1. Sc4AsP2Bi in P2/m: r2SCAN+rVV10 DOS within ~0.4 eV of EF 0.179 states/eV per atom
2. W2GeP in #35: hybrid DFT (HSE06) DOS within ~0.4 eV of EF 0.277 states/eV per atom
3. MnRuNiGa in I-4m2: DFT (r2SCAN) DOS within ~0.4 eV of EF 0.476 states/eV per atom, spin polarization near the Fermi level 69.75 %, maximum site-projected spin moment 3.528 Bohr magnetons
4. La2YFeRu2Si6 in #5: DFT (r2SCAN) DOS within ~0.4 eV of EF 0.603 states/eV per atom, Γ-point frequency of the computational cell's topmost phonon branch 394.5 cm⁻¹, La2YFe3Si6–La2YRu3Si6 mixing energy (C2/m endmembers as reference) -3.377 meV per atom